Computed values

compound & space group & theory & heat of formation [eV per atom] \\
\hline
Y6Au2TeSe3 & C2/m & r²SCAN+rVV10 & -1.6 \\
Sc$_2$Ni$_2$Pt & P4/mbm, #127 & r2SCAN & -0.7 \\
Cs$_2$Na$_2$NpSe$_4$ & C2/m, #12 & r²SCAN+rVV10 & -1.5 \\
Ba$_3$In$_2$As$_4$ & C2/c, #15 & r²SCAN+rVV10 & -1.1 \\